rhombohedral Ca3Ta3MoN8 (R-3m, No. 166) by r²SCAN -> sizes of spin moments (with spin-orbit coupling, Mo) 0.93 μB
monoclinic NaTaCl6 (P2_1/c, No. 14) by r2SCAN+rVV10 -> elastic constant (C11) 22.5 GPa, elastic constant (C12) 8.9 GPa, elastic constant (C13) 9.5 GPa, elastic constant (C22) 26.6 GPa, elastic constant (C23) 10.4 GPa, elastic constant (C33) 22.8 GPa